First-principles data

At the r²SCAN level, TiVCo2 in P4/mmm, #123 shows a cell volume per atom of 13 Å³ per atom. At the r²SCAN level, MgTiTa in P4/nmm, #129 shows a modulus of elasticity in shear of 47.4 GPa, an E of 120 GPa, a Poisson's ratio of 0.26, a ρ of 7.29 g cm⁻³, a bulk modulus of 81.7 GPa and a universal anisotropy index A^U of 1.5. At the r²SCAN level, CuSn4 in I4/mmm, #139 shows a cell volume per atom of 25 Å³ per atom. According to r²SCAN, GdFe4Al8 in I4/mmm, #139 has a magnetization M of 0.0 μ_B/atom. At the r²SCAN level, RhPu2N2 in I4/mmm shows a magnetization M of 0.0 μ_B/atom. At the r²SCAN level, Rb3Li2AgF9 in P-3m1, #164 shows a Rb 4p PDOS per atom integrated over occupied states of 6.0, a centre of gravity of the occupied Rb 4p states with respect to the Fermi energy of -7.42 eV, an Ag 4d PDOS per atom integrated over occupied states of 8.7, a centre of gravity of the occupied Ag 4d states with respect to the Fermi energy of -5.20 eV, a F 2p PDOS per atom integrated over occupied states of 5.7 and a centre of gravity of the occupied F 2p states with respect to the Fermi energy of -2.08 eV. At the r²SCAN level, LaZrNi10 in Pmmm, #47 shows a (ρλ)_max (worst transport axis) of 20.1 ×10⁻¹⁶ Ω m² and a spin polarization P of the electric current of 13 %. At the r²SCAN level, Ag2GeF6 in P21/c shows a band-gap shift per unit pressure of -31.2 meV/GPa, a calculated bandgap volume deformation potential αV of 1.18 eV, a calculated direct-gap volume deformation potential aV of 1.06 eV and a bulk modulus of 37.7 GPa. At the r²SCAN level, MnCoZnGa in I-42m shows an unsigned quadrupole coupling constant (QCC) of Ga of 3.30 MHz and a position of the highest-frequency peak in the gallium NQR spectrum of 1.74 MHz. According to r²SCAN+U, NpCl3 in P63/m has an absolute local spin moment on Np including SOC of 3.66 μ_B and a total spin magnetization with SOC of 3.88 μB per formula unit. At the r²SCAN level, Co5Ni3 in Cmmm, #65 shows a wavelength of the reflectance dip of 520 nm and a R_min at the reflectivity dip of 59 %. At the r²SCAN level, Ba2Pd4AuSb3 in P-4m2, #115 shows a (ρλ)_max (worst transport axis) of 33.6 ×10⁻¹⁶ Ω m². According to r²SCAN+U, ZnNiTiO4 in Imma, #74 has an antiferromagnetic ordering temperature of 24 K, a T_ord (mean field) of 36 K, a paramagnetic Curie temperature θp of 1.6 K, an energy span of the magnon dispersion of 16 meV, a maximum spin-wave velocity of 2.9 km/s and a min. magnon speed of 1.6 km/s. At the r²SCAN level, Ir3Ga4 in R-3m, #166 shows a D(EF) with spin-orbit interaction of 0.47 per eV per atom. According to r²SCAN, Ba2MgPt4Ge3 in P-4m2, #115 has a CIELAB lightness L* of 76, an a* coordinate in CIELAB color space of -6, a b* of 9 and a C* (CIELAB color) of 11. According to r²SCAN+rVV10, RbLaPuBr6 in P-31c has a magnetisation μ0M of 0.19 T. According to r²SCAN+U, CaMn(PO4)2 in P-3, #147 has a conduction-band density-of-states effective mass of 14 m_0, an effective density of states in the conduction band at 300 K of 1.3e+21 cm^-3, a separation between the lowest conduction band and the next one of the same spin of 0.00 eV, a separation between Ec↑ and Ec↓ of 0.71 eV, an effective mass of holes of 3.0 m_0 and a hole density-of-states effective mass of 3.1 m_0. At the HSE06 level, LuBr2Cl in C2, #5 shows a calculated smallest direct band-gap energy Eg,dir of 5.34 eV, a calculated band gap with SOC of 5.13 eV and a calculated Eg^dir (with SOC) of 5.29 eV. According to r²SCAN, Ac2H5 in I41/amd, #141 has an interband ε2 at 3 eV of 1.5 and an interband ε2 at 5 eV of 6.1. According to r²SCAN, Au5Al in Cmmm, #65 has a D(EF) with spin-orbit interaction of 0.29 per eV per atom. According to r²SCAN shifted to the HSE06 gap, TlPuF4 in P4/mmm, #123 has a long-wavelength refractive index of 1.70, a high-frequency relative permittivity of 2.91, an optical constant n at 589 nm of 1.73, an optical anisotropy Δn in the long-wavelength limit of 0.015, an optical anisotropy Δn (589 nm) of 0.020 and an Abbe number (νd) of 35. According to r²SCAN, Zn13In in Fm-3c, #226 has an average Bader volume of Zn of 15.1 Å^3 and an average Bader volume of In of 25.9 Å^3. At the r²SCAN level, HoNiGa2 in Cmcm, #63 shows an interband ε2 at 3 eV of 12 and an interband ε2 at 5 eV of 9.0. At the r²SCAN level, Sc5Mg2Ag2Zn in P4/mbm shows a Sc 3d partial density of states at the Fermi level per eV per Sc atom of 1.20, an Ag 4d partial density of states at the Fermi level per eV per Ag atom of 0.038 and a Zn 3d partial density of states at the Fermi level per eV per Zn atom of 0.027. According to r²SCAN, Ti3P in P42/n, #86 has a Ti 3d partial density of states at the Fermi level per eV per Ti atom of 0.74 and a P 3p partial density of states at the Fermi level per eV per P atom of 0.041. According to r²SCAN+rVV10, C28H30N4O4 in P-1 has an effective mass mn* for electrons 8° away from the c axis of 1.2 m_0, a me* at 19° from the (100) plane normal of 5.0 m_0 and an effective mass of electrons at an angle of 19° to the crystallographic b axis of 17 m_0. According to r²SCAN+rVV10 shifted to the HSE06 gap, Hg2Cd2ZnSe5 in I-4m2, #119 has a long-wavelength refractive index of 2.84, a high-frequency relative permittivity of 8.06, an optical constant n at 589 nm of 2.82, an optical anisotropy Δn in the long-wavelength limit of 0.042, an optical anisotropy Δn (589 nm) of 0.201 and a direct-transition absorption onset at α = 1 × 10⁴ cm⁻¹ of 0.82 eV. At the r²SCAN level, Sc3Ni2 in R-3, #148 shows an interband ε2 at 0.5 eV of 87, an interband ε2 at 0.75 eV of 57, an interband ε2 at 1 eV of 41, an interband ε2 at 1.25 eV of 30, an interband ε2 at 1.5 eV of 23 and an interband ε2 at 2 eV of 20. At the r²SCAN level, Pd3Au in Imm2, #44 shows a calculated band gap with SOC of 0.00 eV. At the r²SCAN level, CaZnGa6 in P4/mmm shows a smallest gallium–gallium separation d_min of 2.43 angstrom, a shortest Zn–Ga bond length of 2.60 angstrom and a shortest Ca–Ga bond length of 3.35 angstrom. According to r²SCAN, Na3PtRh3O8 in R-3m has a cohesive energy with SOC of 4.35 eV atom⁻¹. According to r²SCAN, CaAlGe2 in P-3m1, #164 has a density of states at the Fermi level of 0.074 per eV per atom.